| Compound | Space group | Functional | Interband imaginary permittivity ε″ at 3 eV | Interband imaginary permittivity ε″ at 5 eV |
|---|---|---|---|---|
| Pt9ZnSn2 | P4/mmm | r²SCAN | 18 | 7.3 |